cubic pyrochlore thulium digermanate was studied in HSE06 (remark: 4f levels left out), where its theoretical smallest direct band-gap energy E_g,dir equals 5.54 eV.
Within r2SCAN, tetragonal zirconium monosulfide (001) [P4/nmm] is found to have a surface energy per unit area of 0.35 J/m2.
hexagonal La3InTh2N4 [P6_3/mmc] was studied in r2SCAN, where its ΔE_f equals -1.40 eV atom⁻¹.
Within r2SCAN+rVV10, monoclinic Na4CuAgAs2 [C2/m] is found to have a D_calc of 4.05 g cm⁻³, an energy relative to competing phases of 0 meV atom⁻¹ and a cohesive energy per atom of 2.70 eV atom⁻¹.
Within r2SCAN, a H interstitial defect in tetragonal ordered W0.5Mo0.5B [I4_1md] is found to have a binding energy of a single interstitial H atom of -1.56 eV, a relaxation volume of one H interstitial of 2.8 Å^3 and a change in total magnetic moment of the cell on adding one H atom of 0.00 μB.
hexagonal ScNb3O6 [P6_322] was studied in r2SCAN0, where its theoretical smallest direct band-gap energy E_g,dir equals 2.77 eV, its D_calc equals 5.97 g cm⁻³ and its energy relative to competing phases equals -40 meV atom⁻¹.
monoclinic lanthanum metal [C2/m] was studied in r2SCAN+rVV10, where its D_calc equals 6.21 g cm⁻³, its cohesive energy per atom equals 4.25 eV atom⁻¹ and its DOS(E_F) equals 1.151 per eV per atom. Experiment gives La (P63/mmc) a cohesive energy of 431 kJ/mol (heat of atomisation). Experiment gives La (α-La type, P63/mmc) a density of 6.15 g/cm³ (298 K).
hexagonal Lu3Ni7B2 (0001) [P6_3/mmc] (no spin) was studied in r2SCAN, where its surface energy per unit area equals 1.93 J/m2.